A surface Ir atom (bonded to 9 Ir, and to N of the adsorbate; 0.1 Å above the adsorbate-free surface's top heavy atom; one of 2 alike) beside intact adsorbed benzotriazole on pristine Ir(111) (coverage 0.98 × 10¹⁴ cm⁻²) was studied in r2SCAN ΔSCF on r2SCAN+rVV10 geometries (remark: its lab check passed, but had no case like this), where its core-level Ir 4f7/2 binding energy (from the Fermi level, calibrated to one measured line) equals 60.55 eV, its core-level Ir 4f7/2 binding-energy shift (relative to the substrate's own line) equals -0.26 eV, its initial-state part of the Ir 4f7/2 shift (relative to the substrate's own line) equals -0.34 eV and its final-state (screening) part of the Ir 4f7/2 shift (relative to the substrate's own line) equals 0.08 eV.